Density, by material and method

Pd2Sb (Cmc21): experiment: 10.694 g/cm³ (naldrettite, calculated from X-ray cell) | calculated: r2SCAN meta-GGA 10.53 g/cm³; r2SCAN+rVV10 10.69 g/cm³; DFT-LDA 11.09 g/cm³; DFT (PBEsol) 10.82 g/cm³
SnCl2 (Pnma): experiment: 3.9 g/cm³ (298 K); 3.95 g/cm³ (given as specific gravity); 3.951 g/cm³; 3.952 g/cm³ (298 K, solidified from melt, specific gravity 25/4 C) | calculated: DFT (PBE) 3.4 g/cm³
Pb5Ge3O11 (P3): experiment: 7.33 g/cm³ (single crystal); 7.39 g/cm³ (trigonal, single crystal, bulk density); 7.326 g/cm³ (trigonal, X-ray density) | calculated: r2SCAN meta-GGA 7.25 g/cm³
LiP (P21/c): experiment: 2.022 g/cm³ (LiAs type, single crystal, X-ray density, X-ray diffraction) | calculated: r2SCAN meta-GGA 2.01 g/cm³; DFT (PBE) 2.01 g/cm³
orthorhombic perovskite CsPbCl3: experiment: 4.24 g/cm³ (orthorhombic, 298 K) | calculated: DFT (PBE) 4.17 g/cm³; r2SCAN+rVV10 4.29 g/cm³; r2SCAN meta-GGA 4.17 g/cm³
RuI3 (P63/mcm): experiment: 6 g/cm³ (hexagonal, 298 K) | calculated: r2SCAN+D3(BJ) 6.137 g/cm³; r2SCAN+rVV10 6.149 g/cm³
D022 TaAl3 (I4/mmm): experiment: 7.02 g/cm³ (298 K); 6.9 g/cm³ | calculated: r2SCAN meta-GGA 6.95 g/cm³; DFT-LDA 7.135 g/cm³; DFT (PBEsol) 6.971 g/cm³; DFT (PBE) 6.804 g/cm³; r2SCAN+rVV10 6.98 g/cm³
Li2Cr2O7·2H2O (C2/c): experiment: 2.32 g/cm³ (single crystal, X-ray density, X-ray diffraction); 2.27 g/cm³ (single crystal, direct density measurement) | calculated: r2SCAN meta-GGA 2.44 g/cm³
tetragonal KN3 (I4/mcm): experiment: 2.045 g/cm³; 2.04 g/cm³ (body-centred tetragonal); 2.038 g/cm³ | calculated: r2SCAN meta-GGA 2.06 g/cm³; DFT (PBEsol) 2.08 g/cm³; HSE06 hybrid DFT 1.98 g/cm³; r2SCAN+rVV10 2.13 g/cm³
triclinic CuWO4: experiment: 7.5 g/cm³ (298 K); 7.79 g/cm³ (distorted wolframite, single crystal, X-ray density, X-ray diffraction) | calculated: r2SCAN+U 7.73 g/cm³; r2SCAN+rVV10 7.89 g/cm³; HSE06 hybrid DFT 7.56 g/cm³; DFT (PBEsol) 7.77 g/cm³; r2SCAN meta-GGA 7.74 g/cm³; r2SCAN+U+rVV10 7.87 g/cm³
P4S7 (P21/c): experiment: 2.19 g/cm³ (monoclinic, 290 K); 2.2 g/cm³ | calculated: r2SCAN+rVV10 2.21 g/cm³
BPN3H9 (P21/c): experiment: 1.13 g/cm³ (single crystal, X-ray density, X-ray diffraction) | calculated: r2SCAN+rVV10 1.26 g/cm³